the reaction HCOOH* → CHOH* + O* on Ir(111) precovered with 7.8 CO per nm², 1.03 nm² cell | rev-vdW-DF2 (remark: not checked against measurements; the layer rearranges into a higher form than its reference, and a lower one may exist) | ΔE_rxn (species adsorbed separately) 0.71 eV
H-terminated Si(110) (one H per surface Si atom), etch step (*Si)SiH3 + *Si-H → *Si-*Si + SiH4(g) (SiH4 leaving, with a neighbour's H; once the site has reacted with 2 H2), 1.25 nm² surface cell | HSE06-D3(BJ)//r2SCAN+rVV10 with a ωB97M-V cluster correction (remark: r2SCAN+rVV10 missed its lab check on desorption; may include the relief of strain in an etched pit) | ΔE_r (final state: separated products) 0.39 eV | energy required to desorb the volatile reaction product 0.28 eV
reaction Pt(Cp)* + H* → Pt* + CpH* on Pt(111) | RPBE//rev-vdW-DF2 (remark: this method puts whole depositions too far uphill) | ΔE_rxn (species adsorbed separately) 0.81 eV
reaction Al(Me-amd)(C2H5)* → Al(Me-amd)* + C2H5* on Al-terminated NiAl(100), Me-amd: N,N'-dimethylacetamidinate | optB88-vdW//rev-vdW-DF2 (remark: this method puts whole depositions too far uphill) | ΔE_rxn (species adsorbed separately) 0.03 eV